Compound & System & Functional & Remark & Result \\
\hline
a-Si3N4 with an areal density of 4.3 per nm² for NH2 and 4.3 per nm² for NH & reaction N-H* + Hf(NMe2)4 → N-Hf(NMe2)3* + HNMe2 (Hf(NMe2)4 = tetrakis(dimethylamido)hafnium) at a full inhibitor layer of trichloro(propyl)silane (bound by Si(nPr)Cl3 + H* → SiC3H7Cl2* + HCl; 2.6 per nm²), lateral cell area 1.16 nm², under 10 Pa of gas & transition-state theory on HSE06-D3(BJ)//r2SCAN+rVV10 & not checked against measurements; an unconfirmed saddle; its edge-sharing tetrahedra may be unusually reactive; one patch of a glass that a learned potential made; the separated products may be too high; the slab has a lower form; with estimated vibrations & log10(r_net / s⁻¹) per site at 150 °C, competing reactions neglected -28.2; log10(r_net / s⁻¹) per site at 250 °C, competing reactions neglected -24.1; log10(r_net / s⁻¹) per site at 350 °C, competing reactions neglected -21.3 \\
bare Mo(110) surface & reaction SiMe3(OMe) → SiMe3* + OMe* (SiMe3(OMe) = methoxytrimethylsilane), lateral cell area 1.12 nm², under 10 Pa of gas & transition-state theory on rev-vdW-DF2//r2SCAN+rVV10 & this method missed its lab check on sticking probabilities; the product can fall back, so it assumes a further step that takes 1 s & log10(r_net / s⁻¹) per site at 150 °C, competing reactions neglected 2.1; log10(r_net / s⁻¹) per site at 250 °C, competing reactions neglected 1.1; log10(r_net / s⁻¹) per site at 350 °C, competing reactions neglected 0.2; log10(r_net / s⁻¹) per site at 450 °C, competing reactions neglected -1.5 \\
Cu2O(100) with 5.6 bridging OH/nm² (model of native copper oxide) & reaction [C2H5O]* + Ru(EtCp)2 → EtCp* + [C2H5O]Ru(EtCp) (Ru(EtCp)2 = bis(ethylcyclopentadienyl)ruthenium) at a full inhibitor layer of ethanol (bound by EtOH + OH* → C2H5O* + H2O; 5.6 per nm²), lateral cell area 1.43 nm², under 10 Pa of gas & transition-state theory on optB88-vdW//r2SCAN+rVV10 & not checked against measurements; from a constrained structure, not a true saddle; the final products' energy is unknown; with estimated vibrations & log10(r_net / s⁻¹) per site at 150 °C, competing reactions neglected -59.9; log10(r_net / s⁻¹) per site at 250 °C, competing reactions neglected -48.5; log10(r_net / s⁻¹) per site at 350 °C, competing reactions neglected -40.8 \\
a-SiO2 with a surface OH coverage of 4.1 per nm² & reaction O-H* + Ta(NtBu)(NMe2)3 → O-Ta(NtBu)(NMe2)2* + HNMe2 (Ta(NtBu)(NMe2)3 = (tert-butylimido)tris(dimethylamido)tantalum), lateral cell area 1.45 nm², under 10 Pa of gas & transition-state theory on optB88-vdW//r2SCAN+rVV10 & r2SCAN+rVV10 missed its lab check on sticking probabilities; a lower path may exist; one patch of a glass that a learned potential made; the saddle may be that of another motion; the slab has a lower form & log10(r_net / s⁻¹) per site at 150 °C, competing reactions neglected 4.1; log10(r_net / s⁻¹) per site at 250 °C, competing reactions neglected 4.1; log10(r_net / s⁻¹) per site at 350 °C, competing reactions neglected 4.0; log10(r_net / s⁻¹) per site at 450 °C, competing reactions neglected 4.0 \\
amorphous Al2O3 with 7.2 OH per nm² & reaction Mo(CO)6 → Mo(CO)5* + CO at a full inhibitor layer of CF3COOH (bound by CF3COOH + OH* → C2O2F3* + H2O; 3.6 per nm²), less one molecule per cell,, 1.11 nm² cell, gas at 10 Pa & transition-state theory on rev-vdW-DF2//r2SCAN+rVV10 & not checked against measurements; one patch of a glass that a learned potential made; the slab has a lower form; with estimated vibrations & log10(r_net / s⁻¹) per site at 150 °C, competing reactions neglected -10.7; log10(r_net / s⁻¹) per site at 250 °C, competing reactions neglected -8.6; log10(r_net / s⁻¹) per site at 350 °C, competing reactions neglected -7.2 \\
bare W(110) surface & reaction MoCl5 → MoCl4* + Cl* at a full inhibitor layer of iodoethane (bound by EtI → C2H4* + I* + ½ H2; 2.7 per nm²), less one molecule per cell,, lateral cell area 1.48 nm², under 10 Pa of gas & transition-state theory on optB88-vdW//r2SCAN+rVV10 & not checked against measurements; an unconfirmed saddle; its electronic state is in doubt; the inhibitors move aside, over an unknown barrier; the product can fall back, so it assumes a further step that takes 1 s; the reference layer relaxed to a lower form; with estimated vibrations & log10(r_net / s⁻¹) per site at 250 °C, competing reactions neglected -0.7; log10(r_net / s⁻¹) per site at 400 °C, competing reactions neglected -0.4; log10(r_net / s⁻¹) per site at 550 °C, competing reactions neglected -0.1 \\
bare Ru(0001) & reaction [C5H7O2]* + Ru(cymene)(chd) → [C5H7O2]Ru(cymene)* + chd (Ru(cymene)(chd) = (1,3-cyclohexadiene)(p-cymene)ruthenium) at a full inhibitor layer of acetylacetone (enol) (bound by Hacac → C5H7O2* + ½ H2; 2.5 per nm²), less one molecule per cell,, 1.57 nm² cell, gas at 10 Pa & transition-state theory on rev-vdW-DF2//r2SCAN+rVV10 & not checked against measurements; a spectator ligand has slipped on or left its metal; from a constrained structure, not a true saddle; other bonds change too; the true top may be higher; with estimated vibrations & log10(r_net / s⁻¹) per site at 150 °C, competing reactions neglected -6.3; log10(r_net / s⁻¹) per site at 250 °C, competing reactions neglected -5.7; log10(r_net / s⁻¹) per site at 350 °C, competing reactions neglected -5.2 \\
pristine (100) surface of TiN & reaction [C4H9O3P]H* + MoO2Cl2 → [C4H9O3P]MoOCl2(OH)* at a full inhibitor layer of butylphosphonic acid (bound by BuPO3H2 → PC4H10O3* + ½ H2; 5.6 per nm²), lateral cell area 1.78 nm², under 10 Pa of gas & transition-state theory on optB88-vdW//r2SCAN+rVV10 & not checked against measurements; a higher saddle may lie on the way; the product can fall back, so it assumes a further step that takes 1 s; with estimated vibrations & log10(r_net / s⁻¹) per site at 250 °C, competing reactions neglected -36.4; log10(r_net / s⁻¹) per site at 400 °C, competing reactions neglected -31.7; log10(r_net / s⁻¹) per site at 550 °C, competing reactions neglected -28.7 \\
bare C54-TiSi2(001) & reaction MoO2Cl2 → MoO2Cl2* (between the inhibitors) at a full inhibitor layer of pyridine (bound by pyridine → C5H4N* + H*; 3.8 per nm²), 1.57 nm² cell, gas at 10 Pa & transition-state theory on optB88-vdW//r2SCAN+rVV10 & not checked against measurements; a lower path may exist; from a constrained structure, not a true saddle; the adsorbed precursor is ionized, so this holds only at about one per cell; the product can fall back, so it assumes a further step that takes 1 s; the slab has a lower form; the top may be a constrained point on the way into the layer; with estimated vibrations & log10(r_net / s⁻¹) per site at 250 °C, competing reactions neglected 3.4; log10(r_net / s⁻¹) per site at 400 °C, competing reactions neglected -0.4; log10(r_net / s⁻¹) per site at 550 °C, competing reactions neglected -2.8 \\
bare Co(0001) surface & reaction Hf(NMe2)4 → C8H23HfN4* + H* (by C-H scission; Hf(NMe2)4 = tetrakis(dimethylamido)hafnium) at a full inhibitor layer of (dimethylamino)trimethylsilane (bound by SiMe3(NMe2) → SiC5H14N* + ½ H2; 2.0 per nm²), less one molecule per cell,, lateral cell area 1.47 nm², under 10 Pa of gas & transition-state theory on rev-vdW-DF2//r2SCAN+rVV10 & not checked against measurements; an unconfirmed saddle; assumes that the H is carried off; with estimated vibrations & log10(r_net / s⁻¹) per site at 150 °C, competing reactions neglected -1.4; log10(r_net / s⁻¹) per site at 250 °C, competing reactions neglected -2.2; log10(r_net / s⁻¹) per site at 350 °C, competing reactions neglected -2.7 \\
a-HfO2 with a surface OH coverage of 6.7 per nm² & reaction [CH3O3S]* + Hf(NMe2)4 → NMe2* + [CH3O3S]Hf(NMe2)3* (Hf(NMe2)4 = tetrakis(dimethylamido)hafnium) at a full inhibitor layer of methanesulfonic acid (bound by MeSO3H + OH* → CH3SO3* + H2O; 4.2 per nm²), less one molecule per cell,, lateral cell area 1.19 nm², under 10 Pa of gas & transition-state theory on r2SCAN+rVV10 & not checked against measurements; from a constrained structure, not a true saddle; in the adsorbed product the ligand only bridges to the surface; one patch of a glass that a learned potential made; the product can fall back, so it assumes a further step that takes 1 s; the reference layer relaxed to a lower form; with estimated vibrations & log10(r_net / s⁻¹) per site at 150 °C, competing reactions neglected -14.6; log10(r_net / s⁻¹) per site at 250 °C, competing reactions neglected -15.8; log10(r_net / s⁻¹) per site at 350 °C, competing reactions neglected -16.6 \\
bare Pt(111) surface & reaction RuCpEt(CO)2 → Ru(C5H5)(CO)2* + Et* (RuCpEt(CO)2 = dicarbonyl(cyclopentadienyl)(ethyl)ruthenium), lateral cell area 1.07 nm², under 10 Pa of gas & transition-state theory on optB88-vdW//r2SCAN+rVV10 & r2SCAN+rVV10 missed its lab check on sticking probabilities; a lower path may exist; its electronic state is in doubt; with estimated vibrations & log10(r_net / s⁻¹) per site at 150 °C, competing reactions neglected 0.9; log10(r_net / s⁻¹) per site at 250 °C, competing reactions neglected 3.1; log10(r_net / s⁻¹) per site at 350 °C, competing reactions neglected 4.0; log10(r_net / s⁻¹) per site at 450 °C, competing reactions neglected 4.1 \\
amorphous TiO2 with 4.1 OH per nm² & reaction O-[C3H9Si]* + MoO2Cl2 → O-MoOCl2(O[C3H9Si])* at a full inhibitor layer of (dimethylamino)trimethylsilane (bound by SiMe3(NMe2) + H* → SiC3H9* + C2H7N; 3.4 per nm²), less one molecule per cell,, 1.46 nm² cell, gas at 10 Pa & transition-state theory on rev-vdW-DF2//r2SCAN+rVV10 & not checked against measurements; one patch of a glass that a learned potential made; the product can fall back, so it assumes a further step that takes 1 s; with estimated vibrations & log10(r_net / s⁻¹) per site at 250 °C, competing reactions neglected -10.3; log10(r_net / s⁻¹) per site at 400 °C, competing reactions neglected -10.1; log10(r_net / s⁻¹) per site at 550 °C, competing reactions neglected -10.9 \\
bare Cu(111) & reaction C2H5S* + H2O → EtSH + OH* at a full inhibitor layer of ethanethiol (bound by EtSH → C2H5S* + ½ H2; 6.1 per nm²), 1.48 nm² cell, gas at 10 Pa & transition-state theory on r2SCAN+rVV10 & this method missed its lab check on layers' densities and losses; a lower path may exist & log10(r_net / s⁻¹) per site at 150 °C, competing reactions neglected -14.6; log10(r_net / s⁻¹) per site at 250 °C, competing reactions neglected -10.7; log10(r_net / s⁻¹) per site at 350 °C, competing reactions neglected -8.2; log10(r_net / s⁻¹) per site at 450 °C, competing reactions neglected -6.3 \\
amorphous Si2N2O surface model with NH2, OH and NH groups at respective areal densities of 1.7, 3.4 and 3.4 nm⁻² & reaction N-H* + SiH3Me → N-SiH2Me* + H2 (SiH3Me = methylsilane), lateral cell area 1.18 nm², under 10 Pa of gas & transition-state theory on ωB97M-V//r2SCAN+rVV10 & r2SCAN+rVV10 missed its lab check on sticking probabilities; its edge-sharing tetrahedra may be unusually reactive; one patch of a glass that a learned potential made; the slab has a lower form; with estimated vibrations & log10(r_net / s⁻¹) per site at 150 °C, competing reactions neglected -14.2; log10(r_net / s⁻¹) per site at 250 °C, competing reactions neglected -11.5; log10(r_net / s⁻¹) per site at 350 °C, competing reactions neglected -9.6; log10(r_net / s⁻¹) per site at 450 °C, competing reactions neglected -8.2 \\
hydroxylated monoclinic ZrO2 (-111) surface with a bridging OH density of 4.5 nm⁻² & reaction O-H* + Ru(EtCp)2 → O-Ru(EtCp)* + EtCpH (Ru(EtCp)2 = bis(ethylcyclopentadienyl)ruthenium) at a full inhibitor layer of trimethoxy(propyl)silane (bound by Si(nPr)(OMe)3 + H* → SiC5H13O2* + CH4O; 2.3 per nm²), less one molecule per cell,, lateral cell area 1.33 nm², under 10 Pa of gas & transition-state theory on HSE06-D3(BJ)//r2SCAN+rVV10 & not checked against measurements; with estimated vibrations & log10(r_net / s⁻¹) per site at 150 °C, competing reactions neglected -23.9; log10(r_net / s⁻¹) per site at 250 °C, competing reactions neglected -18.9; log10(r_net / s⁻¹) per site at 350 °C, competing reactions neglected -16.1 \\